Computed values

1. α-cristobalite SiO2(101) with 4.9 single silanols per nm², band of the Si-O stretch of OH bonded to Hf and Si (mixed with the torsion of OH bonded to Si; 2 modes per cell) at the reacting site before the step Hf-O-H* + Zr(NMe2)4 → Hf-O-Zr(NMe2)3* + HNMe2 (earlier: HfCl4 binds at O-H and loses Cl as HCl, then H2O replaces the grafted group's Cl with OH, releasing HCl (three times)), 1.6 nm² cell: rev-vdW-DF2 (remark: such values missed their lab check in r2SCAN+rVV10) mean harmonic wavenumber weighted by IR intensity 821 1/cm